First-principles data

Within PBE0-D3(BJ)//ωB97X-D3(BJ), the gas-phase dissociative electron attachment e⁻ + SiCpH3 → SiCpH2⁻ (rearranged) + H (remark: not checked against measurements) is found to have a thermochemical threshold E_th(0 K) of 2.18 eV. Within CCSD(T)//ωB97X-D3(BJ), the gas-phase DEA reaction RhO(OH)2 + e⁻ → Rh(OH)2 + O⁻ (remark: not checked against measurements; some of this molecule's thresholds have a large triples correction) is found to have a thermochemical threshold E_th(0 K) of 2.67 eV. neutral loss of OH on electron ionization of gaseous TiCl3(OH) (products: TiCl3⁺ + OH + 2 e⁻) was studied in CCSD(T)//ωB97X-D3(BJ) (remark: not checked against measurements; some of this molecule's thresholds have a large triples correction), where its thermochemical threshold E_th(0 K) equals 13.40 eV. Within B2GP-PLYP-D3(BJ)//ωB97X-D3(BJ), the process CFBrI(g) + e⁻ → CFBr(g) + I⁺(g) + 2e⁻ (remark: not checked against measurements) is found to have a thermochemical threshold E_th(0 K) of 11.64 eV. the gas-phase ion-pair formation e⁻ + SiCpCl → SiCp⁺ + Cl⁻ + e⁻ was studied in PBE0-D3(BJ)//ωB97X-D3(BJ) (remark: not checked against measurements), where its thermochemical threshold E_th(0 K) equals 5.96 eV. the formation of the NI2⁺/I⁻ ion pair in electron collisions with free NI3 molecules was studied in CCSD(T)//ωB97X-D3(BJ) (remark: not checked against measurements; a ground state's spin is unsure), where its thermochemical threshold E_th(0 K) equals 6.98 eV. Within PBE0-D3(BJ)//ωB97X-D3(BJ), neutral loss of SiH3 on electron ionization of gaseous Te(SiH3)Cl (products: TeCl⁺ + SiH3 + 2 e⁻) (remark: not checked against measurements) is found to have a thermochemical threshold E_th(0 K) of 11.33 eV. the process AlI2(g) + e⁻ → AlI(g) + I⁺(g) + 2e⁻ was studied in ωB97M-V//ωB97X-D3(BJ) (remark: not checked against measurements), where its thermochemical threshold E_th(0 K) equals 11.77 eV. the gas-phase dissociative electron attachment e⁻ + GaMe3(C2H4) → GaMe2(C2H4) + CH3⁻ was studied in r²SCAN-D4//ωB97X-D3(BJ) (remark: not checked against measurements), where its thermochemical threshold E_th(0 K) equals 2.50 eV. electron ionization of gaseous Ga(NH2)2 with neutral loss of Ga(NH2) to leave NH2⁺ and 2 free electrons was studied in B2GP-PLYP-D3(BJ)//ωB97X-D3(BJ) (remark: not checked against measurements), where its thermochemical threshold E_th(0 K) equals 12.72 eV. the gas-phase dissociative ionization e⁻ + PhCF3 → Ph + CF3⁺ + 2 e⁻ (parent molecule: trifluoromethylbenzene) was studied in r²SCAN-D4//ωB97X-D3(BJ), where its thermochemical threshold E_th(0 K) equals 13.47 eV. the gas-phase dissociative electron attachment e⁻ + Se(NMe2)(OH) → Se(NMe2) + OH⁻ was studied in PBE0-D3(BJ)//ωB97X-D3(BJ) (remark: not checked against measurements), where its thermochemical threshold E_th(0 K) equals 0.91 eV. the gas-phase dissociative ionization e⁻ + SeMeCl → SeCl + CH3⁺ + 2 e⁻ was studied in B2GP-PLYP-D3(BJ)//ωB97X-D3(BJ) (remark: not checked against measurements), where its thermochemical threshold E_th(0 K) equals 12.31 eV. Within ωB97M-V//ωB97X-D3(BJ), the gas-phase ion-pair formation e⁻ + Co(CO)(NO)(SMe2) → Co(CO)(NO)⁻ + Me2S⁺ + e⁻ (remark: not checked against measurements; spin-contaminated) is found to have a thermochemical threshold E_th(0 K) of 8.23 eV. the gas-phase dissociative ionization e⁻ + Ga(OMe) → Ga⁺ + OCH3 + 2 e⁻ was studied in ωB97M-V//ωB97X-D3(BJ) (remark: not checked against measurements), where its thermochemical threshold E_th(0 K) equals 9.93 eV. the gas-phase dissociative electron attachment e⁻ + BCl2(OiPr) → BCl(OiPr) + Cl⁻ was studied in B2GP-PLYP-D3(BJ)//ωB97X-D3(BJ) (remark: not checked against measurements), where its thermochemical threshold E_th(0 K) equals 1.56 eV.